According to r2SCAN+rVV10 on rescaled rev-vdW-DF2 geometries, substitutional Ti at a top-layer Si site of the Si-terminated tetragonal MoSi$_2$(112) surface (remark: the same calculation in rev-vdW-DF2 missed its lab check on pure metals) has a substitution energy (Ti taken from solid Ti, Si returned to solid Si) of -0.12 eV and a segregation energy (from the like site 4.4 Å deep, negative if this site is favored) of -0.70 eV.
At the ωB97M-V/SMD//B3LYP-D4 level, the aqueous cleavage of the Si-C bond of Si(CH3)3-CH3 (a cluster model of a low-k organosilicate) by water (3 further explicit waters, in pure water, dissociative path) (remark: this method missed its lab check; no saddle was found, so a constrained structure stands in for it) shows a Gibbs energy of the second transition state relative to the separated reactants (Si-O forms and H transfer, 25 °C) of 208.9 kJ/mol.
According to r2SCAN, H_i in a-Ga-Zn-O (Ga:Zn = 1:5) (150-atom cell, configuration 7, Fermi energy at the conduction band edge, ½H$_2$ reference) (remark: a learned potential made the glass; not checked against measurements) has a formation energy at the most stable site (charge +1) of -1.18 eV and a formation energy at the most stable site (charge -1, counting only the hydride at -1) of 0.54 eV.
According to r2SCAN, an O atom (bonded to 2 Ga and 1 Zn; 3.00 Å from the defect) at an O vacancy holding two H (charge +2; as one H on metal and a hydroxyl; the missing O was bonded to 2 Ga and 1 Zn; nearest metals Ga at 1.7 Å, Ga at 1.9 Å, In at 4.0 Å, Ga at 4.0 Å and Zn at 4.2 Å) in amorphous InGaZnO4 of low density (5.24 g/cm³) (remark: not checked against measurements; a learned potential made the glass; without the cell's charged background, about 0.2 eV higher per unit of positive charge; with the core hole its sign may differ) has an initial-state O 1s binding-energy shift (relative to its element's mean in the defect-free film) of 0.15 eV and an initial-state O 1s binding-energy shift (relative to the same atom without the defect) of 0.17 eV.
According to r2SCAN+rVV10, the reaction C5H13O2Si* + H2 → C5H14O2Si + H* at a full inhibitor layer of trimethoxy(propyl)silane (bound by Si(nPr)(OMe)3 + H* → SiC5H13O2* + CH4O; 1.6 per nm²) on amorphous Ta2O5 with 4.7 OH per nm² (1.27 nm² cell) (remark: one patch of a glass that a learned potential made; the slab has a lower form) has a Si-H distance at the transition state (a bond that the reaction forms) of 1.73 Å, a H-O distance at the transition state (a bond that the reaction forms) of 1.15 Å, a H-H distance at the transition state (a bond that the reaction breaks) of 1.11 Å, a Si-O distance at the transition state (a bond that the reaction breaks) of 1.77 Å and a lower bound on the transition state's imaginary frequency of 1078 cm-1.
According to RPBE ΔSCF on r2SCAN+rVV10 geometries, a C atom (bonded to H and 2 C; one of 2 alike) of intact adsorbed thiophene on CoSi$_2$(111) without adsorbates, its outer trilayer consisting of one Co plane between two Si planes (at a coverage of 0.91/nm²) (remark: its lab check passed, but had no case like this) has a core-level C 1s binding energy (from the Fermi level, calibrated to one measured line) of 284.22 eV.
According to r2SCAN, a Ga atom (bonded to 4 O; 2.90 Å from the defect) at an O vacancy (charge +2; the missing O was bonded to 1 In, 1 Ga and 2 Zn; nearest metals Zn at 2.3 Å, Zn at 2.3 Å, Ga at 2.9 Å, Ga at 3.2 Å and In at 3.7 Å) in amorphous mixed oxide of indium, gallium and zinc in the atomic proportions 4:2:3 (remark: not checked against measurements; a learned potential made the glass; includes a lasting rearrangement of the glass; without the cell's charged background, about 0.2 eV higher per unit of positive charge; with the core hole its sign may differ) has an initial-state Ga 1s binding-energy shift (relative to its element's mean in the defect-free film) of 0.38 eV and an initial-state Ga 1s binding-energy shift (relative to the same atom without the defect) of 0.11 eV.
According to r2SCAN+rVV10 on rescaled rev-vdW-DF2 geometries, P substituting for one Ti atom at a depth of 0.8 Å in Si/Ti-terminated TiSi(210) (axes b < c < a, P relaxes off the site) (remark: the same calculation in rev-vdW-DF2 missed its lab check on pure metals) has a substitution energy (P taken from gaseous PH3 minus 3/2 H2, Ti returned to solid Ti) of 2.63 eV and a segregation energy (from the like site 5.1 Å deep, negative if this site is favored) of -1.09 eV.
According to r2SCAN+rVV10, a 180° ferroelectric domain wall lying in the (10$\bar{1}$0) plane of wurtzite SiC (zigzag polarity-inversion boundary (IDB*), +2% strain along both axes perpendicular to the polar axis) (remark: this method missed its lab check) has an expansion across the wall of 3 pm.
According to r2SCAN, Nb5Cu4Si4 [I4/m] (r2SCAN structure) has a product ρλ of resistivity and mean free path (constant mean free path, along a) of 31.6 ×10⁻¹⁶ Ω m², a product ρλ of resistivity and mean free path (constant mean free path, along c) of 23.4 ×10⁻¹⁶ Ω m² and a product ρλ of resistivity and mean free path (constant mean free path, from the conductivity's mean over directions) of 28.3 ×10⁻¹⁶ Ω m².
At the r2SCAN with semicore states level, an O atom (bonded to 1 In and 3 Zn at 2.00 to 2.08 Å) in a-In-Zn-O (cation ratio In:Zn = 1:5) (quenched structure 2, no defects) (remark: such values missed their lab check; a learned potential made the glass) shows a quadrupole coupling C_Q of ¹⁷O of 1.61 MHz.
According to HSE06, hydrogen at an interstitial site paired with substitutional germanium in diamond cubic elemental silicon [Fd$\bar{3}$m, #227] (N↑ − N↓ equivalent to 0 μB at q = +1 and 1 μB at q = 0) (remark: one charge is never the lowest (negative U); such barriers missed their lab check, and real ones can be far lower) has a Marcus capture barrier (electron capture at charge +1) of 0.12 eV.
At the r2SCAN+rVV10 level, a Hf atom (in Br3Hf; bonded to 3 Br, and to 2 O of the surface) of the adsorbed product of the step O-H* + HfBr4 → O-HfBr3* + HBr on α-cristobalite SiO$_2$(101) with 4.9 Q³ silanols/nm² (at a coverage of 0.61/nm²) (remark: the product may have lower forms) shows a shortest bond length Hf-Br of 2.48 Å, a longest bond length Hf-Br of 2.54 Å, a shortest bond length Hf-O (to the surface) of 1.92 Å, a longest bond length Hf-O (to the surface) of 2.34 Å and a height above the adsorbate-free surface's top heavy atom of 1.2 Å.
At the r2SCAN+rVV10//rev-vdW-DF2 level, the CH$_2$CH$_2$CH$_2$CH$_2$CHCH ring adsorbed on N/Ti-terminated TiN(100) (remark: the same calculation in rev-vdW-DF2 missed its lab check on binding energies) shows a harmonic free energy of adsorption at 10 Pa (200 °C) of 0.42 eV, a harmonic free energy of adsorption at 10 Pa (300 °C) of 0.67 eV and a harmonic free energy of adsorption at 10 Pa (400 °C) of 0.91 eV.
According to TASK, a Si vacancy near the interface of SiO2 on 4H-SiC(11-20) (distance to interface 2: 6.8 Å, within 4H-SiC, site coordination: 4 C) (remark: one site in one model; the defect moves or rebonds away from this site; the same calculation in HSE06 missed its lab check) has an effective correlation energy U (charge +1) of 0.77 eV, an effective correlation energy U (charge 0) of -0.90 eV and an effective correlation energy U (charge -1) of 1.05 eV.
According to optB88-vdW//rev-vdW-DF2, orthorhombic hafnium monosilicide(010) [Pnma, #62] (axes: 6.9 × 3.8 × 5.2 Å) (remark: not checked against measurements) has a surface energy of 1.95 J/m2.
At the r2SCAN level, Ir on Zr's site in monoclinic ZrO2 [P21/c] (remark: this charge state isn't settled) shows a Bader charge of the Ir atom (defect charge +1) of 2.07 e.
According to ωB97M-V without VV10//ωB97X-D3(BJ), gaseous HfCl2(OEt) (name: dichloro(ethoxo)hafnium) has a dipole moment of 3.35 D.
According to RPBE + transition-state theory with r2SCAN vibrations, orthorhombic AlCu$_3$ [Pmmn, #59] (stoichiometric, a < b) (remark: the same calculation in r2SCAN missed its lab check on diffusion in compounds; leaves out a mechanism that could be faster; a lower path may exist) has a Arrhenius activation energy at 300 °C of the net-transport (not tracer) diffusivity of Al (along a) of 1.88 eV, a log10 of the net-transport (not tracer) diffusivity of Al in cm²/s at 100 °C (along a) of -26.8, a log10 of the net-transport (not tracer) diffusivity of Al in cm²/s at 300 °C (along a) of -18.0 and a log10 of the net-transport (not tracer) diffusivity of Al in cm²/s at 400 °C (along a) of -15.5.
According to B3LYP-D4/C-PCM with no outer waters, the singly charged C$_3$H$_6$NO$_2$ anion in the aqueous phase (singlet; ligand, in any protonation state: β-alaninate) has a N-H bond length of the most positive H of 1.021 Å and a zero-point energy of 248.9 kJ/mol.
According to ωB97M-V/SMD//B3LYP-D4, the first transition state in the aqueous cleavage of the Si-O bond of SiH2(OSiH3)-OSiH3 (a cluster model of hydrogen silsesquioxane) by OH⁻ (3 further explicit waters, etchant at 1 mol/L, associative path; at this point: Si-O forms and H transfer) has a Si-O Wiberg bond order (bond to the leaving group) of 0.67, an intrinsic atomic orbital charge on the central Si of 1.34 e, an intrinsic atomic orbital charge on the leaving O of -1.01 e and a Si-O Wiberg bond order (forming bond) of 0.27.
At the LDA level, polar orthorhombic (Pca21) HfO2 ((101) film at 0% biaxial strain) (remark: not checked against measurements) shows a mean static permittivity (at fixed strain) of 21.1, a static permittivity normal to the film (at fixed strain) of 19.9, a mean optical permittivity of 5.16, a static permittivity along the long axis a (at fixed strain) of 19.0, a static permittivity along b (at fixed strain) of 23.5 and a static permittivity along the polar axis c (at fixed strain) of 20.9.
At the RPBE on r2SCAN+rVV10 geometries level, the short-circuited TaN(111)/Pca2_1-HfO$_2$(001)/TaN(111) heterostructure with each electrode terminated by its Ta plane (8 cation monolayers, rocksalt TaN epitaxially strained to the ferroelectric, atomically sharp interfaces, monodomain, P referenced to the Fm-3m fluorite phase) (remark: the same calculation in HSE06 missed its lab check; an electrode reconstructed) shows an electron barrier (interface that the polarization points away from) of 1.17 eV, an electron barrier (interface that the polarization points toward) of 1.80 eV, a hole barrier (interface that the polarization points away from) of 3.43 eV and a hole barrier (interface that the polarization points toward) of 2.80 eV.
According to HSE06, H_i in a-In-Ga-O (In:Ga = 1:5) (mean over 6 sites with 2 Ga around the site, Fermi level at the conduction band minimum, against ½H2) (remark: a learned potential made the glass; not checked against measurements) has a formation energy (charge -1, counting only the hydride at -1) of 0.96 eV.